## IrNiP (F-43m)
the Boltzmann equation for a metal (r2SCAN, scaled by Ziman's formula, with PBEsol's spin-orbit correction) results
phonon-limited resistivity at 77 K by Ziman's formula in r2SCAN, with any correction for spin-orbit coupling: 1.67 μΩ cm

## CaIr2Zr2 (I4/mmm), spin-orbit: if heavy
the Boltzmann equation for a metal (r2SCAN, scaled by Ziman's formula, with PBEsol's spin-orbit correction) results
phonon-limited resistivity at 77 K by Ziman's formula in r2SCAN, with any correction for spin-orbit coupling: 7.22 μΩ cm

## Y3Te2S2 (C2/m)
the Boltzmann equation for a metal (r2SCAN, scaled by Ziman's formula, with PBEsol's spin-orbit correction) results
phonon-limited resistivity at 77 K by Ziman's formula in r2SCAN, with any correction for spin-orbit coupling: 7.12 μΩ cm

## HfN8ScTi6 (Fm-3m), spin-orbit: if heavy
the Boltzmann equation for a metal (r2SCAN, scaled by Ziman's formula, with PBEsol's spin-orbit correction) results
phonon-limited resistivity at 77 K by Ziman's formula in r2SCAN, with any correction for spin-orbit coupling: 2.13 μΩ cm

## Hf2Re2W3 (I4/mmm), spin-orbit: if heavy
the Boltzmann equation for a metal (r2SCAN, scaled by Ziman's formula, with PBEsol's spin-orbit correction) results
phonon-limited resistivity at 77 K by Ziman's formula in r2SCAN, with any correction for spin-orbit coupling: 1.84 μΩ cm

## BiIn4Se3 (I4/mmm)
the Boltzmann equation for a metal (r2SCAN, scaled by Ziman's formula, with PBEsol's spin-orbit correction) results
phonon-limited resistivity at 77 K by Ziman's formula in r2SCAN, with any correction for spin-orbit coupling: 10.82 μΩ cm

## Hf5Sb3Zn (P6_3/mcm)
the Boltzmann equation for a metal (r2SCAN, scaled by Ziman's formula, with PBEsol's spin-orbit correction) results
phonon-limited resistivity at 77 K by Ziman's formula in r2SCAN, with any correction for spin-orbit coupling: 12.96 μΩ cm

## CuTa3 (P4/mmm), spin-orbit: if heavy
the Boltzmann equation for a metal (r2SCAN, scaled by Ziman's formula, with PBEsol's spin-orbit correction) results
phonon-limited resistivity at 77 K by Ziman's formula in r2SCAN, with any correction for spin-orbit coupling: 7.48 μΩ cm

## PtPb2 (Fm-3m)
the Boltzmann equation for a metal (r2SCAN, scaled by Ziman's formula, with PBEsol's spin-orbit correction) results
phonon-limited resistivity at 77 K by Ziman's formula in r2SCAN, with any correction for spin-orbit coupling: 4.90 μΩ cm

## CuTl2P (R3m)
the Boltzmann equation for a metal (r2SCAN, scaled by Ziman's formula, with PBEsol's spin-orbit correction) results
phonon-limited resistivity at 77 K by Ziman's formula in r2SCAN, with any correction for spin-orbit coupling: 15.00 μΩ cm

## PtSi2Zr2 (Immm)
the Boltzmann equation for a metal (r2SCAN, scaled by Ziman's formula, with PBEsol's spin-orbit correction) results
phonon-limited resistivity at 77 K by Ziman's formula in r2SCAN, with any correction for spin-orbit coupling: 3.17 μΩ cm

## Se2Te2Y3 (C2/m)
the Boltzmann equation for a metal (r2SCAN, scaled by Ziman's formula, with PBEsol's spin-orbit correction) results
phonon-limited resistivity at 77 K by Ziman's formula in r2SCAN, with any correction for spin-orbit coupling: 7.41 μΩ cm

## Ni2ScSn2Ti (P-4m2), spin-orbit: if heavy
the Boltzmann equation for a metal (r2SCAN, scaled by Ziman's formula, with PBEsol's spin-orbit correction) results
phonon-limited resistivity at 77 K by Ziman's formula in r2SCAN, with any correction for spin-orbit coupling: 9.96 μΩ cm

## C4Hf2Ti3 (C2/m), spin-orbit: if heavy
the Boltzmann equation for a metal (r2SCAN, scaled by Ziman's formula, with PBEsol's spin-orbit correction) results
phonon-limited resistivity at 77 K by Ziman's formula in r2SCAN, with any correction for spin-orbit coupling: 1.58 μΩ cm

## OSbSc2 (Pmmn)
the Boltzmann equation for a metal (r2SCAN, scaled by Ziman's formula, with PBEsol's spin-orbit correction) results
phonon-limited resistivity at 77 K by Ziman's formula in r2SCAN, with any correction for spin-orbit coupling: 5.09 μΩ cm

## Au2Ga2Sr (P4/nmm)
the Boltzmann equation for a metal (r2SCAN, scaled by Ziman's formula, with PBEsol's spin-orbit correction) results
phonon-limited resistivity at 77 K by Ziman's formula in r2SCAN, with any correction for spin-orbit coupling: 8.03 μΩ cm